DFT results

At the r2SCAN level, P₂Te₅ (Fdd2, No. 43) (remark: doubtful: it relaxed to a cell whose proportions differ from the given one's by over 8%) shows an average ε∞ of 6.807 and a directionally averaged long-wavelength refractive index of 2.609.

According to r2SCAN, BeMgSi₂As₄ (I4̄, No. 82) has a lattice parameter a of 5.578 Å, a length of lattice vector c of 10.88 Å, a density of 3.816 g cm⁻³ and a mean NN distance of 2.356 Å.

According to SevenNet-0 (machine-learned potential), RuPdF₆ (R3̄, No. 148) (-0.5% isotropic strain within the (0001) plane) (remark: without LO-TO splitting) has a highest phonon wavenumber at q = 0 (without LO–TO splitting) of 500 cm^-1.

According to WC, SrBaSeTe (R3m, No. 160) has a min. optical phonon freq. at Γ (imag. as negative) of 83.70 cm^-1.